Calculated properties

[DFT (PBEsol)] Zn₇V [Fm3̄m, cubic]: minimum optical phonon frequency ω_min at the Γ point (imaginary modes negative) = 65.52 cm-1, electron-phonon interaction constant lambda = 0.215, electron mean free path λ (300 K) = 16.18 nm
[HSE06 hybrid DFT] PdLaSi [P6₃/mmc, hexagonal] (remark: doubtful: it includes the strain energy of another functional's geometry): enthalpy of formation = -1.0 eV atom⁻¹
[PET-OMat-S (machine-learned potential)] SnCuGe [F-43m]: modulus of rigidity (Hill average) = 15.72 GPa, E_Hill = 44.07 GPa, C11 = 112.0 GPa, C12 = 56.40 GPa, C44 = 10.53 GPa, Poisson's ratio from the Hill-averaged bulk and shear moduli = 0.402
[PBEsol+D3] CuInCa₂P₂ [P6̄m2, hexagonal], on the lattice of Ca2AuCuP2: electronic DOS in a window of about ±0.2 eV centered on the Fermi energy = 0.459 states/eV per atom